Sr₆PtAu₂ in P2₁/c, no. 14 by DFT-r2SCAN -> density of electronic states at ε_F 0.59 per eV per atom